With HSE06//r2SCAN+rVV10, we obtain for Si(111), with one H on each top Si atom, after replacing 0.9 H per nm² by Br (1.15 nm² cell) (remark: r2SCAN+rVV10 missed its lab check on level shifts) a highest occupied level of the slab (relative to vacuum) of -5.36 eV and a lowest unoccupied level of the slab (relative to vacuum) of -3.65 eV.
With r2SCAN+rVV10, we obtain for an inhibitor layer of pyridine (bound by pyridine → pyridine*) on non-crystalline SiO2 with 4.1 surface OH groups per square nanometer (0.7 molecules per nm² in a 1.45 nm² surface cell) (remark: one patch of a glass that a learned potential made; the slab has a lower form; this layer may not form) a highest occupied level of the slab (relative to vacuum) of -7.41 eV and a lowest unoccupied level of the slab (relative to vacuum) of -2.36 eV.
Calculations on the etch step CHF3(g) → CHF2 (on 1 N) + F (on 1 Si), with the surface's N-Si parted (CHF3 breaking its C-F bond) on bare β-Si3N4(10-10) (1.32 nm² cell) with r2SCAN+rVV10 yield a highest occupied level of the slab (before the step, relative to vacuum) of -5.13 eV, a lowest unoccupied level of the slab (before the step, relative to vacuum) of -3.27 eV and a change in the cell's outward dipole (with the products adsorbed, from the surface before the step) of -0.05 e Å.